DFT results

[r2SCAN+rVV10] Si2N2O in the amorphous state, reaction Si-N + HCl → Si-Cl + H-N of one molecule with one Si-N bond, at one 1.73 Å bond picked for a low transition state, with the attacked Si bonded to 1 O and 3 N, and the leaving N to 3 Si at angles of 93° and 156° to the bond (remark: a learned potential made the glass; the attacked bond doesn't fully break): ZPE(products) − ZPE(free reactant molecule) − ZPE(empty glass) = 0.17 eV
[r2SCAN+rVV10] Si(110), with one F on each top Si atom, etch step (*Si)(*SiF)SiF2 + F2(g) → (*SiF)SiF3 + *SiF (F2 breaking the Si-Si back bond; once the site has reacted with 1 F2), 1.25 nm² cell: ZPE correction to ΔE_rxn (product relative to separated reactants) = 0.07 eV
[r2SCAN+rVV10] Ge(100)-(2×1), with one OH and one H on each dimer, and every OH on the same side of the row, etch step (*Ge)2(*GeH)Ge(OH) + HCl(g) → (*Ge)(*GeH)GeCl(OH) + *GeH (HCl breaking the Ge-Ge back bond), at the Ge that starts bonded to O at 1.80, Ge at 2.44, Ge at 2.45 and Ge at 2.52 Å, whose 2.45 Å bond breaks, 1.28 nm² cell: ZPE correction to ΔE_rxn (product relative to separated reactants) = 0.04 eV
[r2SCAN+rVV10] InGaZnO4 in the amorphous state, reaction Zn-O + CH3OH → Zn-OCH3 + H-O of one molecule with one Zn-O bond, at one 1.95 Å bond picked as typical, with the attacked Zn bonded to 4 O, and the leaving O to 2 Zn and 2 In at angles of 93°, 93° and 127° to the bond (remark: a learned potential made the glass; other bonds change too; the molecule falls apart with no barrier; the attacked bond doesn't fully break; includes a lasting rearrangement of the glass): ZPE(products) − ZPE(free reactant molecule) − ZPE(empty glass) = 0.11 eV
[r2SCAN+rVV10] amorphous Si3N4 with 4.3 F and 4.3 NH per nm², etch step (*N)2SiF2 + H(g) → (*N)SiHF2 + *N• (H• breaking the Si-N back bond, from the Si side; once the site has reacted with 1 HF), at a site with one Si that starts bonded to F at 1.58, F at 1.58, N at 1.72 and N at 1.74 Å, whose 1.74 Å bond breaks, 1.16 nm² cell (remark: its edge-sharing tetrahedra may be unusually reactive; one patch of a glass that a learned potential made; one site of one small amorphous model; the surface is metastable, as it has a lower form): ZPE correction to ΔE_rxn (product relative to separated reactants) = 0.20 eV
[r2SCAN+rVV10] La2Si2O7 in the amorphous state, reaction La-O + NH3 → La-NH2 + H-O of one molecule with one La-O bond, at one 2.16 Å bond picked for a low transition state and for a low product, with the attacked La bonded to 6 O, and the leaving O to 3 La at angles of 127° and 138° to the bond (remark: a learned potential made the glass; other bonds change too; the attacked bond doesn't fully break): ZPE(products) − ZPE(free reactant molecule) − ZPE(empty glass) = 0.05 eV
[r2SCAN+rVV10] hydroxylated α-Al2O3(0001), with 15.3 bridging OH per nm², reaction O-H* + Ti(C5Me5)(OMe)3 → O-Ti(C5Me5)(OMe)2* + MeOH (first ligand exchange), 1.37 nm² cell (remark: other bonds change too): reaction zero-point energy change ΔZPE (infinitely separated reactants to infinitely separated products) = -0.06 eV
[r2SCAN+rVV10] Ta3N5 in the amorphous state, reaction Ta-N + CH3OH → Ta-OCH3 + H-N of one molecule with one Ta-N bond, at one 2.09 Å bond picked as typical, with the attacked Ta bonded to 5 N, and the leaving N to 4 Ta at angles of 97°, 99° and 148° to the bond (remark: a learned potential made the glass; other bonds change too; the molecule splits at another bond first; the attacked bond doesn't fully break): ZPE(products) − ZPE(free reactant molecule) − ZPE(empty glass) = 0.09 eV
[r2SCAN+rVV10] pristine Ru(0001) surface, reaction AlHMe2 → AlMe2* + H* (dissociative adsorption), 1.01 nm² cell (remark: other bonds change too): ZPE(product) − ZPE(separated reactants) = -0.02 eV
[r2SCAN+rVV10] MgF2(110), ligand transfer F* + GeCl4 → Cl* + GeFCl3, which hands Cl to a top Mg atom (originally bonded to 5 F), 1.58 nm² cell (remark: the ligand ends on another atom): zero-point correction to ΔEr, non-interacting reactants to non-interacting products = 0.00 eV
[r2SCAN+rVV10] hydroxylated α-cristobalite SiO2(101) (single silanols, 4.9 OH/nm²), reaction O-H* + O-Sn(NMe2)3* → (O)2Sn(NMe2)2* + HNMe2 (later ligand exchange; following O-H* + Sn(NMe2)4 → O-Sn(NMe2)3* + HNMe2; the grafted Sn is bonded to one O of the surface), 1.63 nm² cell: zero-point correction to the reaction energy to the separated products = 0.01 eV
[r2SCAN+rVV10] bare tetragonal W2N(001), of the β-Mo2N type, etch step CCl4(g) → C (on 5 W) + 4 Cl (each on 2 W) (CCl4 breaking its C-Cl bond), 1.46 nm² cell (remark: the surface is metastable, as it has a lower form): ZPVE correction to ΔE_rxn (product relative to separated reactants) = -0.01 eV
[r2SCAN+rVV10] SnO2 in the amorphous state, reaction Sn-O + HBr → Sn-Br + H-O of one molecule with one Sn-O bond, at one 2.17 Å bond picked as typical, with the attacked Sn bonded to 6 O, and the leaving O to 3 Sn at angles of 101° and 106° to the bond (remark: a learned potential made the glass; other bonds change too; the molecule falls apart with no barrier): ZPE(products) − ZPE(free reactant molecule) − ZPE(empty glass) = 0.18 eV
[r2SCAN+rVV10] TiSi2O6 in the amorphous state, reaction Si-O + H2O → Si-OH + H-O of one molecule with one Si-O bond, at one 1.61 Å bond picked as typical, with the attacked Si bonded to 4 O, and the leaving O to 2 Si at an angle of 134° to the bond (remark: a learned potential made the glass; other bonds change too; the attacked bond doesn't fully break; counted from a lower form of the glass): ZPE(products) − ZPE(free reactant molecule) − ZPE(empty glass) = 0.13 eV
[r2SCAN+rVV10] adsorbate-free GaP(110), etch step (*F)(*PH)GaF2 → the surface without it + GaF3(g) (GaF3 leaving; once the site has reacted with 3 HF), 1.25 nm² cell: zero-point correction to the reaction energy to the separated products = -0.04 eV
[r2SCAN+rVV10] otherwise uncovered (10-10) surface of InN, reaction SiH3* → SiH2* + H* (decomposition of an adsorbed fragment; the group's H moves to a surface N atom that is two bonds from its site, and its Si atom bonds to a surface In atom that is three or more bonds from its site) at two bonded surface atoms (In-H and N-SiH3), 1.61 nm² cell (remark: other bonds change too; the product isn't quite the equation's): zero-point energy correction to the reaction energy = 0.02 eV
[r2SCAN+rVV10] hydrogen-covered AlN(0001), reaction Ga(C2H5)3(g) + H* → Ga(C2H5)2* + C2H6(g) (exchange with a surface group; the molecule's C atom bonds to the surface group's H atom, and the rest of the molecule stays on the surface) at a surface Al atom, H on three top atoms in four, 1.00 nm² cell (remark: other bonds change too): change in the reaction energy on including ZPE, for separated reactants going to separated products = 0.09 eV
[r2SCAN+rVV10] ZrO2 in the amorphous state, reaction Zr-O + H2S → Zr-SH + H-O of one molecule with one Zr-O bond, at one 2.13 Å bond picked as typical, with the attacked Zr bonded to 7 O, and the leaving O to 3 Zr at angles of 123° and 127° to the bond (remark: a learned potential made the glass; other bonds change too; the molecule splits at another bond first; the attacked bond doesn't fully break): ZPE(products) − ZPE(free reactant molecule) − ZPE(empty glass) = 0.17 eV
[r2SCAN+rVV10] clean (010)-oriented β-Ga2O3 surface, etch step *GaF + HF(g) → *GaF-F + H (on 1 O), where F is shared with Ga (HF splitting its H-F bond; once the site has reacted with 1 HF), 1.37 nm² cell (remark: a surface atom is also pulled from its site; the surface is metastable, as it has a lower form): ZPE correction to ΔE_rxn (product relative to separated reactants) = 0.06 eV
[r2SCAN+rVV10] amorphous In2O3, reaction In-O + HCl → In-Cl + H-O of one molecule with one In-O bond, at one 2.24 Å bond picked as typical, with the attacked In bonded to 6 O, and the leaving O to 4 In at angles of 90°, 110° and 167° to the bond (remark: a learned potential made the glass; other bonds change too; the molecule falls apart with no barrier; includes a lasting rearrangement of the glass): ZPE(products) − ZPE(free reactant molecule) − ZPE(empty glass) = 0.19 eV
[r2SCAN+rVV10] Si0.5Ge0.5(100)-(2×1), with one Cl on each dimer atom, etch step Cl(g) → Cl (on the site's own Ge), with none of the surface's bonds parted, though Ge-Ge is stretched to 3.0 Å (the first reaction of Cl• near the Ge-Si dimer bond of (*Ge)2(*SiCl)GeCl), at a site where one Ge atom starts bonded to Cl at 2.16, Ge at 2.44, Ge at 2.45, Si at 2.47 Å, 1.22 nm² cell (remark: a structure isn't fully relaxed; its electronic state is in doubt; one random arrangement of the alloy; without the halogen atom's spin-orbit coupling): ZPVE correction to ΔE_rxn (product relative to separated reactants) = 0.02 eV
[r2SCAN+rVV10] adsorbate-free NiO(100), etch step *OH + *OH → *O + H2O(g) (H2O forming from OH and a neighbouring OH; once the site has reacted with 2 HBr), 1.38 nm² cell (remark: no Hubbard U; other bonds change too; the initial surface may have a lower form): zero-point correction to the reaction energy to the separated products = -0.08 eV